According to rVV10, GeS (P4/nmm) has a unit-cell edge length a of 3.916 Å, a c lattice constant of 5.604 Å, a calculated density of 4.047 g cm⁻³ and an average nearest-neighbor distance of 2.522 Å. Experiment gives GeS (amorphous) a density of 3.31 g/cm³ (freshly precipitated powder).